Simulation summary

compound; space group; case; theory; remark; result
Fe4 Ru1 V5; P4/mmm, No. 123; -; r²SCAN; doubtful; lowest q = 0 optical phonon frequency ν_opt (minus sign if imaginary) 78.68 cm-1
Mg2 Te7 Zn5; Imm2, No. 44; -; HSE06; -; "calculated largest Eg near the Fermi energy 2.428 eV; calculated energy gap between occupied and unoccupied states 2.428 eV"
Cu10 Mo1 V1; C2/m, No. 12; -; LAK; -; magnetization M 0.42 μB/atom
S2 Se1 Sn6 Te3 (010) surface; C2/m, No. 12; 19.3 Å thick; BEEF-vdW; -; calculated band gap Eg 0.00 eV